We ran DFT-r2SCAN on Pt3MgBa2Ge4 (space group P-4m2) and found that its real permittivity ε′ at 633 nm is -4.7 and its imaginary relative permittivity (2nk) at 633 nm is 13.
We ran DFT-r2SCAN on Zn2PdSrGe (space group Imm2) and found that its real permittivity ε′ at 633 nm is -2.4 and its imaginary relative permittivity (2nk) at 633 nm is 17.
When Ga3Ir2Rh (space group P4/mmm) is calculated with DFT-r2SCAN, the real permittivity ε′ at 633 nm is 3.3 and the imaginary relative permittivity (2nk) at 633 nm is 16.
When Sc5Se8 (space group C2/m) is calculated with r2SCAN+rVV10, the real permittivity ε′ at 633 nm is 8.3 and the imaginary relative permittivity (2nk) at 633 nm is 1.7.
When Sc2Pt9Ga (space group P4/mmm) is calculated with DFT-r2SCAN, the real permittivity ε′ at 633 nm is 19 and the imaginary relative permittivity (2nk) at 633 nm is 30.
When ZnPtRuTi (space group F-43m) is calculated with DFT-r2SCAN, the real permittivity ε′ at 633 nm is 8.2 and the imaginary relative permittivity (2nk) at 633 nm is 22.
When NiAuAl2 (space group P4/mmm) is calculated with DFT-r2SCAN, the real permittivity ε′ at 633 nm is -9.0 and the imaginary relative permittivity (2nk) at 633 nm is 23.
We ran DFT-r2SCAN on MoV2Zr (space group Immm) and found that its real permittivity ε′ at 633 nm is 0.03 and its imaginary relative permittivity (2nk) at 633 nm is 28.